Simulation summary

We ran LDA on a slab cut parallel to the (001) plane of Pt6Ni2Al (slab thickness of about 8 Å, surface indexed in the ordered cell) and found that its mean density of states in a window of roughly ±0.2 eV centred on EF is 1.353 states/eV per atom and its maximum local spin moment is 0.000 μ_B.
We ran r²SCAN+SOC on Pd3Ge in Pnma and found that its mean density of states in a window of roughly ±0.4 eV centred on EF is 0.284 states/eV per atom.
When a neutral Mo vacancy in TiMoB4 in P6/mmm (24-atom cell) is calculated with HSE06, the mean density of states in a window of roughly ±0.4 eV centred on EF is 0.242 states/eV per atom.
When the (111) surface of Cu3Au-type MnPd3 (6.7 Å thick film) is calculated with PBEsol (remark: doubtful), the mean density of states in a window of roughly ±0.2 eV centred on EF is 1.011 states/eV per atom and the spin polarization P close to the Fermi level is -6.79 %.
We ran SCAN+rVV10 on Nb3Mo5 in Im-3m and found that its ΔHf is -0.12 eV/atom.
When PdNi2Ge2 in Pm is calculated with r2SCAN, the computed bandgap is 0.00 eV.
When the (001) surface of Ba2NbN3 in C2/c (19.7 Å thick film) is calculated with r2SCAN, the specific surface energy is 0.73 J m⁻².
We ran r2SCAN on FeCo5Ge3 in P63/mcm and found that its unit cell dimension a is 7.037 Å and its unit-cell edge length c is 4.910 Å.
We ran r2SCAN on CdC2N2S2 in C2/c and found that its mean atomic volume is 19.0 Å³ per atom.
We ran r²SCAN+D3(BJ) on a Se dopant on a Sb site (Se(Sb)) in K2AgSb in Cmcm (doped with 12.5% selenium) (remark: doubtful) and found that its cell spin magnetic moment is 0.161 μ_B and its maximum local spin moment is 0.007 μ_B.
When V2ZrCrN4 in Pmmm is calculated with HSE06, the Hill-averaged Poisson ratio is 0.211, the longitudinal wave speed cL in a polycrystal is 9.095 km/s, the polycrystalline shear wave velocity is 5.503 km/s and the Debye temperature (elastic) is 841.3 K.
We ran PBEsol on the (110) surface of Mg2ZrTi in P4mm (6.3 Å thick film) and found that its specific surface energy is 1.37 J m⁻².
When an atomically thin sheet of VSn2Se6 in P-31m (1-layer) is calculated with rev-vdW-DF2, the electron work function is 6.01 eV.
When Pb4SnSSe4 in C2/m is calculated with PBEsol, the mean atomic volume is 27.4 Å³ per atom.
We ran MGGAC on a neutral Sn interstitial in AgSnBi in F-43m (24-atom cell) and found that its mean density of states in a window of roughly ±0.4 eV centred on EF is 0.373 states/eV per atom.
We ran r²SCAN+SOC on the (11-20) surface of InBiTe2 in R3m (11.0 Å thick film) and found that its conduction band minimum below the vacuum level is 4.21 eV.
When HfZrTaTe4Se2 in Cm is calculated with PET-OMat-S (machine-learned potential) (remark: doubtful: it includes the strain energy of another functional's geometry), the ΔHf is -0.83 eV/atom.
When an I dopant on a S site (I(S)) in a sheet of ZrS2 (substituted fraction x = 1/24) is calculated with r2SCAN, the unit cell dimension a is 3.698 Å, the thickness d from the bottommost to the topmost atom is 3.467 Å, the ⟨dNN⟩ (dopant site, 3-fold coordination) is 3.063 Å and the per-atom area change ΔA/A0 is 0.263 %.
When MgZn2SnSe4 in I-42m is calculated with PBEsol, the static dielectric constant κ is 12.1.
When CoPt2Ni3 in Cm is calculated with r²SCAN+rVV10, the computed bandgap is 0.00 eV.
We ran DD-RSH-CAM on a Ge dopant on a C site (Ge(C)) in Y2CI2 in R-3m (substituted fraction x = 1/7) and found that its computed maximum gap around the Fermi energy is 1.215 eV and its computed HOMO-LUMO gap is 1.215 eV.
When Pb2HgSnTe2Se2 in P2/m is calculated with r²SCAN-L, the mean density of states in a window of roughly ±0.4 eV centred on EF is 0.254 states/eV per atom.
We ran HSE06 on Mg4MnCd3S4Te4 in Cm and found that its maximum local spin moment is 4.512 μ_B and its MgCdSTe–MgMnSTe mixing energy (Pmc21 endmembers as reference) is -0.447 meV per atom.
When an Ag dopant on an Au site (Ag(Au)) in La2Ni4AuSb3 in P-4m2 (substituted fraction x = 1/4) is calculated with HSE06, the ΔE_sub is 0.38 eV.
When a neutral interstitial H atom (H(i)) in FeZnSnO4 in Imma (28-site supercell) is calculated with r2SCAN, the maximum atomic displacement in the host lattice is 0.462 Å.
We ran LDA on a Pd dopant on a Pt site (Pd(Pt)) in Ba6PtNi in P-31c (substituted fraction x = 1/4) (remark: doubtful: it includes the strain energy of another functional's geometry) and found that its ΔE_sub is 0.72 eV.
When a neutral vacant Te site (Va(Te)) (site 4 of 7) in Zn8SeTe7 in P3m1 (48-site supercell) is calculated with r2SCAN, the mean radial shift ⟨Δr⟩ of the defect's first neighbours (negative if inward) is -0.414 Å and the maximum atomic displacement in the host lattice is 0.863 Å.
We ran r2SCAN on La2Au3CuAl4 in P-4m2 and found that its unit cell dimension a is 4.419 Å, its unit-cell edge length c is 10.41 Å, its density ρ is 8.495 g/cm3, its average nearest-neighbor distance ⟨dNN⟩ is 2.727 Å and its mean bond length at the Cu site for 4-fold coordination is 2.552 Å.
When Ba3SrMg2Si4O14 in Cm is calculated with PBEsol, the electron band mass is 0.44 m0.
We ran rev-vdW-DF2 on Hf substituting for Zr in Zr3Au3Cu2 in P-62m (1 in 9) and found that its mean density of states in a window of roughly ±0.4 eV centred on EF is 0.889 states/eV per atom.
When a neutral As vacancy (site 1 of 3) in In4Al2P3As3 in Pmm2 (24-atom cell) is calculated with r2SCAN, the mean radial shift ⟨Δr⟩ of the defect's first neighbours (negative if inward) is -0.169 Å and the maximum atomic displacement in the host lattice is 0.682 Å.
When Mn2Al in Fmmm is calculated with PBEsol (remark: doubtful: it relaxed to a cell whose proportions differ from the given one's by over 8%), the mean density of states in a window of roughly ±0.4 eV centred on EF is 0.801 states/eV per atom.